Calculated properties

compound & system & functional & remark & change in adsorbate binding energy from the clean surface (positive = weakened, negative = strengthened) [eV] \\
\hline
NiCp(NO) adsorbed on Ni-terminated δ-Ni2Si(100) (axes b < a < c) precovered with 7.6 H per nm² & 1.05 nm² cell & r2SCAN+rVV10//rev-vdW-DF2 & the same calculation in rev-vdW-DF2 missed its lab check on clean surfaces; the layer rearranges into a higher form than its reference, and a lower one may exist; an adsorbate's ring lies on the surface, and has nearly left its metal & 0.58 \\
NH₂NH adsorbate on Ir(211) with an existing adlayer of 1.6 C5H4Me per nm² & in-plane cell area 1.82 nm² & rev-vdW-DF2 & this method missed its lab check on clean surfaces; the clean surface's cell may differ in width & 0.28 \\
H₂ on C₆H₆-precovered Mo(321) (1.8 C₆H₆/nm²) & in-plane cell area 1.67 nm² & optB88-vdW//rev-vdW-DF2 & the same calculation in rev-vdW-DF2 missed its lab check on clean surfaces; it may split as it lands; the clean surface's cell may differ in width & 0.14 \\
SiH₂Cl₂ on Co/Si-terminated CoSi(100) with preadsorbed acac (2.6 nm⁻²) & 1.56 nm² cell, acac: acetylacetonate & r2SCAN+rVV10//rev-vdW-DF2 & the same calculation in rev-vdW-DF2 missed its lab check on clean surfaces; it may split as it lands; an adsorbed state may be short-lived; the slab's lower magnetic state isn't used; the clean surface's cell may differ in width; it binds differently on the clean surface & 1.34 \\
Me-amd adsorbed on Ru(10-15) precovered with 17.7 Si per nm² & 1.69 nm² cell, Me-amd: N,N'-dimethylacetamidinate & RPBE//rev-vdW-DF2 & the same calculation in rev-vdW-DF2 missed its lab check on clean surfaces; the surface itself rearranges; the layer rearranges into a lower form than its reference; the layer is metastable; the clean surface's cell may differ in width & 0.37 \\
CH₂ adsorbate on Rh(111) with an existing adlayer of 1.9 C5H4Me per nm² & in-plane cell area 1.57 nm² & r2SCAN+rVV10//rev-vdW-DF2 & the same calculation in rev-vdW-DF2 missed its lab check on clean surfaces; the slab's lower magnetic state isn't used; the clean surface's cell may differ in width & 0.13 \\
SiH₃SiH₂SiH₂* on Mo₃Si(110) (Si-terminated) with 14.8 F per nm² pre-adsorbed & in-plane cell area 1.35 nm² & RPBE//rev-vdW-DF2 & the same calculation in rev-vdW-DF2 missed its lab check on clean surfaces; the surface itself rearranges; the layer rearranges into a lower form than its reference; an adsorbate has partly split; the layer has a lower arrangement that the search missed; may include a further rebuilding of the surface & 1.84 \\
SiH₄ adsorbed on the Si-terminated (111) face of C54-type TiSi₂ after preadsorption of 10.3 Cl atoms per nm² & in-plane cell area 1.36 nm² & RPBE//rev-vdW-DF2 & the same calculation in rev-vdW-DF2 missed its lab check on clean surfaces; the surface itself rearranges; the layer rearranges into a lower form than its reference; a pose with a barely broken bond is lower; an adsorbed state may be short-lived; the layer has a lower arrangement that the search missed; may include a further rebuilding of the surface & 0.03 \\
SiH3N(CH3)2 adsorbed on Si-terminated NiSi2(111) precovered with 15.6 Ni per nm² & 1.15 nm² cell & r2SCAN+rVV10//rev-vdW-DF2 & the same calculation in rev-vdW-DF2 missed its lab check on clean surfaces; it binds differently on the clean surface & -1.74 \\
SiHI₂ adsorbate on the NiSi(111) slab with mixed Ni–Si termination and a pre-existing adlayer of 8.6 CO units per nm² & in-plane cell area 1.16 nm² & rev-vdW-DF2 & this method missed its lab check on clean surfaces; the layer rearranges into a higher form than its reference, and a lower one may exist; an adsorbed state may be short-lived & 1.77 \\
AlCl3 adsorbed on Al/Co-terminated CoAl(110) precovered with 6.6 CO per nm² & 0.91 nm² cell & optB88-vdW//rev-vdW-DF2 & the same calculation in rev-vdW-DF2 missed its lab check on clean surfaces; the layer rearranges into a higher form than its reference, and a lower one may exist; an adsorbed state may be short-lived; it may split as it lands & 0.55 \\
adsorbed Al(CH₃)₂ on Me-amd-precovered (2.5 nm⁻²) Al/Sc-terminated Al₃Sc(111) & 2.03 nm² cell, Me-amd: N,N'-dimethylacetamidinate & RPBE//rev-vdW-DF2 & the same calculation in rev-vdW-DF2 missed its lab check on clean surfaces; the clean surface's cell may differ in width & 1.38 \\
AlCl₃ adsorbate on the NiAl(110) slab with mixed Al–Ni termination and a pre-existing adlayer of 8.5 CO units per nm² & in-plane cell area 0.94 nm² & optB88-vdW//rev-vdW-DF2 & the same calculation in rev-vdW-DF2 missed its lab check on clean surfaces; it binds differently on the clean surface & 0.91 \\
acac adsorbed on Al-terminated RuAl(100) precovered with 7.4 Al per nm² & 1.61 nm² cell, acac: acetylacetonate & optB88-vdW//rev-vdW-DF2 & the same calculation in rev-vdW-DF2 missed its lab check on clean surfaces; the clean surface's cell may differ in width & -0.39 \\
SiHCl3 adsorbed on Si-terminated IrSi(011) (axes b < a < c) precovered with 19.1 Ir per nm² & 1.57 nm² cell & rev-vdW-DF2 & this method missed its lab check on clean surfaces; the surface itself rearranges; it may split as it lands; it binds differently on the clean surface & -0.24 \\
TiCpCl3 adsorbed on Al-terminated Al3Ti(110) precovered with 7.1 CH3 per nm² & in-plane cell area 1.4 nm² & optB88-vdW//rev-vdW-DF2 & the same calculation in rev-vdW-DF2 missed its lab check on clean surfaces; an adsorbed state may be short-lived; the layer has a lower arrangement that the search missed; the layer is metastable; it binds differently on the clean surface & 0.44 \\